DFT results

Task: estimate the SevenNet-0 (machine-learned potential) result for orthorhombic CdZnSnO4 in Imma, no. 74.
Answer: shear modulus (Hill average) 43.86 GPa and Young's modulus (Hill average) 117.7 GPa

Task: estimate the PET-MAD-S 1.6 (machine-learned potential) result for WC-type TaN.
Answer: energy relative to the wurtzite structure -416.2 meV/atom

Task: estimate the DFT (PBE) result for CoRuNi2Ge4 in Pm (+2.4% uniaxial strain along [010], other dimensions held).
Answer: calculated band gap 0.00 eV

Task: estimate the hybrid DFT (HSE06) result for monoclinic Sc5InN6 in P2/m, no. 10 (+0.8% biaxial strain in the (001) plane).
Answer: calculated band gap 1.53 eV